Simulation summary

Compound  Space group  System  Functional  Remark  Result
Ti2MoAl(110) slab  P4/mmm  6.8 Å thin film  r2SCAN+SOC  -  density of states within about 0.2 eV of the Fermi energy 1.006 states/eV per atom
BaSrTa2N2O4  Cm  -  HSE  doubtful: the cell and its end members may not have kept one structure  mixing enthalpy with respect to Ima2 SrTaNO2 and Ima2 BaTaNO2 7.444 meV atom⁻¹
Na2Li2SrP2  R-3m  (11-20) surface, 6.6 Å film  SCAN+rVV10  -  E_vac − E_CBM 2.65 eV
NaZnSeH  R-3m  neutral Na vacancy defect (next to 6 Se), vs. pure elements, 32 atoms/cell  r²SCAN  -  formation enthalpy 3.06 eV
LiLa2FeO6  R-3  Cu replacing Fe, 1/4 substitution  GGA-PBEsol  not the ground state  total spin moment m_s of the cell 9 μ_B; highest spin magnetic moment among all atomic sites 2.225 μ_B
La2RuNi3Si4  P-4m2  neutral Si vacancy (site 1 of 3), 30-atom cell  r²SCAN  -  density of states within about 0.4 eV of the Fermi energy 0.509 states/eV per atom
B1 indium(III) phosphide  -  Te replacing In, 1/27 substitution  r²SCAN  -  a 5.502 angstrom; average bond length at the dopant site (6 nearest neighbors) 2.737 angstrom; change in cell volume per atom 0.322 %
antifluorite dimagnesium silicide  -  Zr replacing Mg, 1/32 substitution  rMGGAC  doubtful: the moment doesn't fit the electron count, so bands are partly filled on this k-mesh  total spin moment m_s of the cell 1.776 μ_B; highest spin magnetic moment among all atomic sites 0.609 μ_B
Ca3Ni2Ga3(010) slab  C2/m  4.1 Å thin film  MACE-MPA-0 (machine-learned potential)  -  surface energy σ 0.76 J/m²
VMn5Ga4(110) slab  P4/mmm  6.0 Å thin film  GGA-PBEsol  doubtful  magnetic moment 1.21 Bohr magnetons per atom
Al3GaC3  Pm  -  HSE  -  median optical excitation energy 6.652 eV
copper(II) metasilicate (CuSiO3)  Pmma  Au replacing Cu, 1/6 substitution  rVV10  not the ground state  energy of substitution 2.28 eV
tetracobalt nitride (Co4N)  Pm-3m  Cu replacing Co (12-fold site), 1/32 substitution  TM  -  density of states within about 0.4 eV of the Fermi energy 0.975 states/eV per atom; electron spin polarization in an energy window around E_F -71.23 %; total spin moment m_s of the cell 48.66 μ_B; highest spin magnetic moment among all atomic sites 2.004 μ_B
TaMo2C  P63/mmc  (11-20) surface, 6.0 Å film  r²SCAN  doubtful: the cells may differ in a second way, such as a distortion that only some of them made, so their differences needn't come from the stated change  work function φ 3.72 eV
InAl3P3Sb  R3m  neutral In vacancy, 32-atom cell, from the pure elements  MACE-MPA-0 (machine-learned potential)  -  formation enthalpy 2.74 eV
Zr4AuN3  P6_3/mmc  -  HSE  -  density of states within about 0.4 eV of the Fermi energy 0.307 states/eV per atom
Ba3SrIr4  Pm  -  r²SCAN  -  mass density 8.776 g/cm^3; average nearest-neighbor distance ⟨d_NN⟩ 2.782 angstrom; a 5.832 angstrom; length of lattice vector b 4.596 angstrom; c-axis lattice parameter 8.956 angstrom; β (conventional cell) 90.73 °
Ta2Si  I4/mcm  Pb substituting for Si, 1 in 8  r²SCAN  -  a 6.221 angstrom; c-axis lattice parameter 5.129 angstrom; average bond length at the dopant site (10 nearest neighbors) 2.754 angstrom; change in cell volume per atom 3.321 %
MnCuGa  P-6m2  (11-20) surface, 8.1 Å film  r²SCAN  -  work function φ 4.65 eV
SiSn  P4322  (001) surface, 5.9 Å film, hydrogen-capped  r²SCAN  -  IP 5.36 eV
La2Au7Al3  P2/m  Ga replacing Al (next to 2 Al and 6 Au), 1/6 substitution  PET-MAD-S 1.6 (machine-learned potential)  -  energy of substitution 0.31 eV
HfFeB4  Cmmm  (010) surface, 9.0 Å film  r²SCAN  -  work function φ 4.71 eV
YRhPdZn  F-43m  -  SevenNet-l3i5 (machine-learned potential)  -  ΔH_f -0.68 eV atom⁻¹
lutetium disilicate (Lu2Si2O7)  P2_1/c  (010) facet, 5.3 Å thin film  r²SCAN  -  E_vac − E_CBM 2.60 eV